Within r2SCAN, Ba3Ga4Si2 (#12) is found to have a phonon energy at which the cumulative resistivity at 77 K reaches 50% of its total of 8.9 meV. GaH5Sr (#62) was studied in r2SCAN, where its one-dimensional rms displacement of Sr atoms at 298 K equals 0.118 Å, its one-dimensional rms displacement of Ga atoms at 298 K equals 0.122 Å and its one-dimensional rms displacement of H atoms at 298 K equals 0.199 Å. AgScSe4Zr (#74) was studied in r2SCAN+rVV10, where its specific heat capacity at constant volume c_V (T = 298 K) equals 0.297 J/(g K). Within r2SCAN+SOC, CaCu2Si2 (#139) (remark: The undoped crystal's own electrons and holes change the coefficient by 10 μV/K or more up to 10²¹ per cm³ at 300 K, up to 10²¹ at 600 K and up to 10²¹ at 900 K, and the second set's often at heavier doping and lower temperature too. Those values hang on the overlap, and on giving electrons and holes the same relaxation time. r2SCAN can close a real gap) is found to have an undoped electrical conductivity over relaxation time along the a axis at room temperature of 630 ×10¹⁸ per Ω m s, an undoped electrical conductivity over relaxation time along the a axis at 600 K of 630 ×10¹⁸ per Ω m s, an undoped electrical conductivity over relaxation time along the a axis at 900 K of 630 ×10¹⁸ per Ω m s, an intrinsic σ/τ along c at room temperature of 890 ×10¹⁸ per Ω m s, an intrinsic σ/τ along c at 600 K of 880 ×10¹⁸ per Ω m s and an intrinsic σ/τ along c at 900 K of 880 ×10¹⁸ per Ω m s. C2H12ClNNa2O8P2 (#11) was studied in r2SCAN+rVV10, where its vibrational Helmholtz energy A_vib at 50 K equals 184 meV atom⁻¹, its vibrational Helmholtz energy A_vib at 100 K equals 183 meV atom⁻¹, its vibrational Helmholtz energy A_vib at 200 K equals 177 meV atom⁻¹, its vibrational Helmholtz energy A_vib at 298 K equals 166 meV atom⁻¹, its vibrational Helmholtz energy A_vib at 600 K equals 108 meV atom⁻¹ and its vibrational Helmholtz energy A_vib at 1000 K equals -9 meV atom⁻¹. niobium monosulfide (NbS) (#187) was studied in r2SCAN, where its phonon energy at which the cumulative resistivity at 77 K reaches 50% of its total equals 18 meV. Al3Mn2 (#213) was studied in r2SCAN, where its vibrational Helmholtz energy A_vib at 50 K equals 44 meV atom⁻¹, its vibrational Helmholtz energy A_vib at 100 K equals 42 meV atom⁻¹, its vibrational Helmholtz energy A_vib at 200 K equals 31 meV atom⁻¹, its vibrational Helmholtz energy A_vib at 298 K equals 10 meV atom⁻¹, its vibrational Helmholtz energy A_vib at 600 K equals -95 meV atom⁻¹ and its vibrational Helmholtz energy A_vib at 1000 K equals -292 meV atom⁻¹. Within r2SCAN, Al4Sb3As (P-43m) is found to have a bandgap temperature coefficient dE_g/dT at room temperature of -0.35 meV/K, a zero-point renormalisation (ZPR) of E_g of -58 meV, a band gap renormalization at room temperature of -132 meV, a thermal shift of the energy gap on going from 0 to 300 K of -74 meV and a mean ε_∞ of 9.80. Nb4NiP (#124) was studied in r2SCAN, where its avg. on-site spring constant k of Nb equals 174 N/m, its avg. on-site spring constant k of Ni equals 191 N/m and its avg. on-site spring constant k of P equals 190 N/m. Within r2SCAN, BiRhTi (#216) is found to have an average LO phonon energy of 31 meV. Within r2SCAN, Ba5Gd8Zn4O21 (I4/m) is found to have a frequency-pressure slope of the highest phonon mode of 6.2 cm-1/GPa, a mode Grüneisen parameter γ(ω_max) of 1.34, a lowest mode gamma of vibrations at 50 cm-1 or higher of 0.83 and a bulk modulus of 127 GPa. Within r2SCAN, half-Heusler AsCdLi is found to have an elastic constant C11 of 92.0 GPa, an elastic constant C12 of 32.9 GPa and an elastic constant C44 of 37.1 GPa.